When the (211) surface of LaPd<sub>3</sub>S<sub>4</sub> (space group Pm-3n, cubic) is calculated with r²SCAN, the surface energy σ is 0.81 J/m2.

When the (0001) surface of Ti<sub>6</sub>Ga<sub>2</sub>N (space group P-3m1, trigonal) is calculated with r²SCAN, the surface energy σ is 2.00 J/m2.

When the (10-10) surface of NaCu<sub>2</sub>Te<sub>2</sub> (space group P-3m1, trigonal) is calculated with r2SCAN+rVV10, the surface energy σ is 0.42 J/m2.

When the (110) surface of RhZn<sub>4</sub> (space group I4/m, tetragonal) is calculated with r²SCAN, the surface energy σ is 1.17 J/m2.

We ran r²SCAN on the (010) surface of Er<sub>2</sub>CuGe<sub>4</sub>O<sub>12</sub> (space group P-1, triclinic) and found that its surface energy σ is 0.84 J/m2.

We ran r²SCAN on the (211) surface of Fe8C (space group I4/mmm) and found that its surface energy σ is 2.56 J/m2.

When the (14-50) surface of Ag6BiF12 (space group R-3) is calculated with r²SCAN, the surface energy σ is 0.34 J/m2.

When the (11-1) surface of NaInSi<sub>2</sub>O<sub>6</sub> (space group C2/c, monoclinic) is calculated with r²SCAN, the surface energy σ is 0.94 J/m2.

We ran r²SCAN on the (001) surface of SrGa<sub>2</sub>Sb<sub>2</sub> (space group P2/m, monoclinic) and found that its surface energy σ is 0.41 J/m2.

We ran r²SCAN on the (210) surface of ordered Ga<sub>0.5</sub>Al<sub>0.5</sub>N (space group Pna2<sub>1</sub>, orthorhombic) and found that its surface energy σ is 2.20 J/m2.

When the (103) surface of ZrTa<sub>2</sub>C<sub>2</sub> (space group Immm, orthorhombic) is calculated with r²SCAN, the surface energy σ is 2.20 J/m2.

We ran PBEsol on the (100) surface of A15 Mo<sub>3</sub>Ir and found that its surface energy σ is 3.17 J/m2.